Simulation summary

- fluorinated alpha-Al2O3(0001), 15.3 F/nm², reaction Al(acac)* + F* + Hacac(g) → Al(acac)2* + HF(g) at a top Al atom (originally bonded to 3 O and 3 F), cell area 1.37 nm²: ωB97M-V//r²SCAN+rVV10 (remark: not checked against measurements; a state may be metastable) reaction energy for uptake of the ligand 0.04 eV
- ZnF2(110), reaction Zn* + F* + SiH4(g) → ZnH* + SiH3F(g) at a top Zn atom (originally bonded to 5 F), 1.65 nm² cell: ωB97M-V//r²SCAN+rVV10 (remark: not checked against measurements; a state may be metastable) reaction energy for uptake of the ligand 0.23 eV
- HfF4(100), reaction Hf(SCH3)2* + F* + CH3SH(g) → Hf(SCH3)3* + HF(g) at a top Hf atom (originally bonded to 6 F), 1.52 nm² cell: RPBE//r²SCAN+rVV10 (remark: not checked against measurements; a state may be metastable) reaction energy for uptake of the ligand 1.46 eV
- α-AlF3 (11-20), reaction Al* + CO(g) → Al(CO)* at a top Al atom (originally bonded to 5 F), cell area 1.39 nm²: ωB97M-V//r²SCAN+rVV10 (remark: not checked against measurements) reaction energy for uptake of the ligand -0.75 eV
- fluorinated monoclinic ZrO2(-111), with 18.0 F per nm², reaction Zr* + F* + Si(CH3)3(OCH3)(g) → Zr(OCH3)* + SiF(CH3)3(g) at a top Zr atom (originally bonded to already come out onto the surface, 6.4 Å from its site, and has 6 F), in a rebuilt form of the surface, 1.33 nm² cell: HSE06-D3(BJ)//r²SCAN+rVV10 (remark: not checked against measurements; includes a rearrangement of the surface; the surface has many rebuilt forms, and lower ones may exist; the surface is metastable, as it has a lower form) reaction energy for uptake of the ligand -0.21 eV
- fluorinated anatase TiO2(101) carrying 10.3 F/nm², reaction Ti(CH3)2* + F* + Al(CH3)3(g) → Ti(CH3)3* + AlF(CH3)2(g) at a top Ti atom (originally bonded to 4 O and 2 F), cell area 1.16 nm²: rev-vdW-DF2//r²SCAN+rVV10 (remark: not checked against measurements; a state may be metastable) reaction energy for uptake of the ligand 1.56 eV
- (0001) LaF3, reaction La(CH3)* + F* + Al(CH3)3(g) → La(CH3)2* + AlF(CH3)2(g) at a top La atom (originally bonded to 9 F), cell area 1.33 nm²: RPBE//r²SCAN+rVV10 (remark: not checked against measurements) reaction energy for uptake of the ligand 1.08 eV
- (001) CuCl2, reaction Cu* + NMe3(g) → Cu(NMe3)* at a top Cu atom (originally bonded to 4 Cl), cell area 1.67 nm²: rev-vdW-DF2//r²SCAN+rVV10 (remark: not checked against measurements; a lower magnetic state may exist; a state may be metastable; its electronic state is in doubt) reaction energy for uptake of the ligand -0.42 eV